Simulation summary

| Crystal | Case | Method | Remark | Quadrupole coupling C_Q of ¹⁷O [MHz] |
|---|---|---|---|---|
| amorphous InGaZnO4 (cooled at 3 K/ps) | O atom (bonded to 3 In; 2.91 Å from the defect) at interstitial H (charge -1; as H on metal; nearest metals In at 1.8 Å, Ga at 1.9 Å, Ga at 2.5 Å, Ga at 2.8 Å and In at 3.8 Å) | HSE06 on r²SCAN geometries | such values missed their lab check; a learned potential made the glass; usually not the lowest form at this charge; includes a lasting rearrangement of the glass; the sign means little, as η is near 1 | 4.48 |